First-principles data

Crystal  Symmetry  System  Theory  Remark  E_form [eV]
tetragonal IrLaPRhSn  P4/nmm, No. 129  neutral La vacancy, 30-site supercell, all Δμ = 0 relative to the elemental phases  HSE06  doubtful: it includes the strain energy of another functional's geometry  5.1
cubic AlMgNi₂  Fm3̄m, No. 225  neutral Al on the Mg site, 32-site supercell, all Δμ = 0 relative to the elemental phases  r2SCAN  -  -1.2